HfZrIr$_2$Ni$_2$ (Pm, no. 6) | AM05 (remark: doubtful: it includes the strain energy of another functional's geometry) | mixing energy relative to HfIrNi and ZrIrNi in the Cmcm structure 0.912 meV per atom